Calculated properties

Task: estimate the GAM result for a neutral missing vanadium atom (next to 3 S and 3 Se) in trigonal VWS3Se in P3m1, no. 156 (supercell of 36 atoms) (remark: doubtful: the cells may differ in a second way, such as a distortion that only some of them made, so their differences needn't come from the stated change).
Answer: N(E) within ~0.4 eV of EF 0.288 states/eV per atom, spin polarisation near the Fermi level -0.32 % and total magnetization of the cell 3.256 μ_B